First-principles data

Within HSE06, trigonal Mo₃Nb₄Ni₂ (P3̄m1, No. 164) (uniaxial strain ε = -1.5% along [11̄00]) is found to have a calculated band gap of 0.00 eV.
NiCo4Ge2 (R-3m) (-1.5% biaxial strain in the (0001) plane) was studied in r2SCAN (remark: doubtful), where its volume equals 11.8 Å³ per atom.
rhombohedral Cd₃S₃Se₄Zn₄ (R3m, No. 160) was studied in PBEsol, where its volume equals 18.9 Å³ per atom.
hexagonal PbSnTi₄ (P6̄m2, No. 187) was studied in SevenNet-0 (machine-learned potential), where its bulk modulus equals 105 GPa.
trigonal Co₁₀NbW (P312, No. 149) was studied in r2SCAN, where its net moment equals 1.16 μB per atom.
BeHgCdS3 (Imm2) was studied in rSCAN, where its hole mass (harmonic mean over directions) equals 0.360 m_e.
trigonal S₂TiV (P312, No. 149) was studied in MACE-MPA-0 (machine-learned potential), where its transverse speed of sound in a polycrystal equals 4.309 km/s and its elastic Debye temperature equals 590.8 K.
trigonal Co₃Mn₅Nb₃Zn (P3m1, No. 156) (uniaxial strain ε = +1.5% along [0001]) was studied in PBEsol, where its density of states within about 0.4 eV of the Fermi level equals 1.175 states/eV per atom, its spin polarisation near the Fermi level equals -3.70 %, its largest spin moment on one atom equals 0.715 μB, its energy relative to the unstrained cell equals 2.299 meV/atom and its uniaxial stress, positive in tension equals 4.125 GPa.